DFT results

With r2SCAN-D4/SMD//B3LYP-D4 with no outer waters and a literature proton hydration energy, we obtain for the dissociation of aqueous [Sb(C2O4)(OH)(H2O)] into H⁺ and [Sb(C2O4)(OH)2]⁻ (ligand, in any protonation state: oxalate) (remark: the same calculation in ωB97M-V/SMD missed its lab check; the method's mean absolute error on like measurements is 4.0 log units) a −log K_a at 25 °C of 2.2.